DFT results

According to GGA-PBEsol, monoclinic Ga4Al2SbPAs4 (No. 5) ((001) in-plane biaxial strain of +1%) has a maximum distance from Ga to its first-shell neighbors of 2.592 Å and a (001) out-of-plane strain of -0.948 %.

According to GGA-PBEsol, orthorhombic ZnGaAlO4 (No. 74) ((001) in-plane biaxial strain of +0.5%) has a maximum distance from Ga to its first-shell neighbors of 1.996 Å and a (001) out-of-plane strain of -0.561 %.